Simulation summary

We ran r²SCAN, from the Fermi surface on La2CuGaSi (lanthanum copper gallium silicide) in Cmcm, orthorhombic and found that its mean plasma frequency is 1.91 eV.